cubic B3P (Pa-3, #205); HSE06; calculated Eg^dir 3.11 eV
orthorhombic Sn2GeS3 (Pnma, #62); HSE06; calculated Eg^dir 1.48 eV; bandgap calculated with spin–orbit coupling (SOC) 1.24 eV
rhombohedral Sn2Cu2Co3Hf3Sc2Sb3 (R3m, #160); HSE06; calculated Eg^dir 1.44 eV
orthorhombic SnAl2MgN4 (Pmn2_1, #31); HSE06; calculated Eg^dir 3.61 eV